Calculated properties

Calculations on the reaction SiH4(g) → SiH3* + H* (dissociative adsorption; SiH3 goes to the Al atom and H to the N atom) at two top atoms that surface each other across a trough (bare Al and bare N) on clean AlN (10-10) (surface supercell of 1.23 nm²) with r²SCAN+rVV10 yield a product-state bond length of the newly formed Si–Al bond of 2.52 Å and a product-state bond length of the newly formed H–N bond of 1.02 Å.